DFT results

## NbSnS2Se2 [P3m1]
LDA results
DOS near EF (about ±0.2 eV): 0.403 states/eV per atom

## Ti3Co2NiSi3 [Amm2], uniaxially strained by +3% along [100]
PET-OMat-S (machine-learned potential) results
volume: 13.2 Å^3/atom

## Li2NiAs2 [Cmcm]
MACE-MPA-0 (machine-learned potential) results
Voigt–Reuss–Hill shear modulus: 12.76 GPa
Young's modulus (Voigt–Reuss–Hill average): 33.97 GPa
Hill-averaged Poisson ratio: 0.331
polycrystalline longitudinal sound velocity: 3.419 km/s
transverse wave speed cT in a polycrystalline solid: 1.717 km/s
Debye characteristic temperature from elastic data: 222.7 K

## InGaO3 [R-3]
PBE0@PBE results
computed minimum direct band gap: 3.874 eV
observed: InGaO3 (β-Ga2O3 type, C2/m): band gap = 3.3 eV (approximate)